a (100)-oriented PbTe2 surface [I4/mcm, No. 140] (3.4 Å thick layer) was studied in PBEsol, where its work function equals 4.81 eV.
A (100)-oriented slab of CaZnGa3 (thickness ~8 Å, Sr replacing the outermost Ca atoms) was studied in LDA (remark: doubtful), where its density of states within about 0.2 eV of the Fermi level equals 0.487 states/eV per atom.
P_{C} in HfNb2CN2 [I4mm, No. 107] (sublattice concentration 1/5) was studied in HISS, where its density of states within about 0.4 eV of the Fermi level equals 0.176 states/eV per atom.
Within r2SCAN, Ba4ZrTa2RuO12 [R-3m, No. 166] is found to have a formation energy of -3.08 eV/atom.